Calculated properties

Calculations on RbCoTiTe3 in P21/m with r2SCAN+rVV10 yield an energy above the convex hull of 34 meV per atom, a cohesive energy of 3.79 eV per atom, a ρ of 5.44 g/cm³ and a formation energy per atom including spin-orbit coupling of -0.740 eV per atom.

With r²SCAN, we obtain for La1 Ni2 Zn3 in P6/mmm, No. 191 a real relative permittivity (n² − k²) at 633 nm of -3.9 and an imaginary relative permittivity (2nk) at 633 nm of 12.

With r2SCAN+rVV10, we obtain for Cu2 Sb4 Sr3 in C2/m, No. 12 (remark: metallic, and in good metals electrons carry most of the heat) a bulk modulus divided by modulus of rigidity of 2.18, a longitudinal sound velocity of 3.52 km s⁻¹, a shear wave velocity of 1.88 km s⁻¹, a mean acoustic wave velocity of 2.10 km s⁻¹, a Debye temperature of 205 K and a glass limit of κ_lat of 0.44 W m⁻¹ K⁻¹.

With r²SCAN, we obtain for Cr2 K2 O8 Pb1 in R-3m, No. 166 an energy spacing of the two uppermost valence bands of 0.22 eV.

With r²SCAN, we obtain for P3 Sc1 Zn3 in P6_3/mmc, No. 194 an energy above the convex hull of 16 meV per atom, a cohesive energy of 3.32 eV per atom and a ρ of 4.33 g/cm³.

With r²SCAN, we obtain for Co1 Ga2 Y1 in Pnma, No. 62 a magnetic moment of 0.00 Bohr magnetons per atom.

Calculations on As1 Se2 Te3 Y6 in C2/m, No. 12 with r2SCAN+rVV10 yield an optical reflectivity R at 450 nm of 19 %, an optical reflectivity R at 550 nm of 25 %, an optical reflectivity R at 633 nm of 43 % and an optical reflectivity R at 650 nm of 47 %.

Calculations on alpha-BaCu4S3 with r²SCAN yield a mean Bader atomic volume of barium of 25.4 Å³, a mean Bader atomic volume of copper of 13.0 Å³ and a mean Bader atomic volume of sulfur of 22.9 Å³.

Calculations on Ca2 Ge3 Ni4 Pt1 in P-4m2, No. 115 with r²SCAN yield a mean net atomic charge of Ca from Bader analysis of 1.41 e, a mean net atomic charge of Ni from Bader analysis of -0.29 e, a mean net atomic charge of Pt from Bader analysis of -0.91 e and a mean net atomic charge of Ge from Bader analysis of -0.25 e.

Calculations on Cl9 Ge1 Mn2 Tl3 in P-3m1, No. 164 with HSE06 yield a calculated band gap E_g of 3.71 eV.

With HSE06, we obtain for YOI in P4/nmm a calculated direct band gap of 4.72 eV, a calculated band gap including spin-orbit coupling of 4.18 eV and a calculated direct gap E_g,dir with spin-orbit coupling included of 4.37 eV.

Calculations on Cl6 Cr1 Sr1 Tl2 in P-1, No. 2 with r2SCAN+U+rVV10 yield a DOS-weighted average of E − E_VBM over occupied Cl 3p states of -3.55 eV.